Compound	Symmetry	Theory	L* (CIELAB colour)	a*	CIELAB b*	Chroma C*
LaMgAuSi$_2$	I$\bar{4}$m2	r2SCAN	75	-2	-1	3